DFT results

* SnSiO4 in Pmmm: hybrid DFT (HSE06) computed band gap 3.83 eV
* BiHgLiF6 in P3, No. 143, uniaxial [0001] strain of -0.5%: DFT (r2SCAN) computed smallest direct gap 4.352 eV
* Sn5C3Si2 in Cm, No. 8: DFT (LDA) computed band gap 0.00 eV
* wolframite-type TaGaO4, biaxially strained by -1.2% in the (001) plane: DFT (r2SCAN) energy relative to the unstrained cell 3.778 meV/atom, mean in-plane stress, positive in tension -4.847 GPa
* As3BN4 in P-43m, No. 215: SOGGA lowest optical phonon at the zone centre (negative if imaginary) -195.0 cm⁻¹
* Co2YSiP in I4mm, No. 107: DFT-PBEsol volume 13.7 Å³ per atom
* RhMnTiGe in F-43m, No. 216: SCAN formation energy -0.69 eV per atom
* Zn4SnSe5 in I-4m2, No. 119: hybrid DFT (HSE06) (remark: doubtful: two programs disagree under PBEsol) lowest optical phonon at the zone centre (negative if imaginary) -30.13 cm⁻¹